orthorhombic hafnium(IV) oxide (HfO2) (Pca21), [010] axis strained uniaxially by -1% by hybrid DFT (HSE06) => computed direct band gap 6.263 eV; vs observed: unstrained HfO2 (phase not stated): smallest direct gap = 5.9 eV